Calculated properties

With PBEsol, we obtain for AgGa₃As₂S₂ in P4̄m2 a cell volume per atom of 22 Å³/atom. Calculations on SrTaNO₂ in P4mm with SevenNet-l3i5 (machine-learned potential) yield an E_form of -2.4 eV atom⁻¹.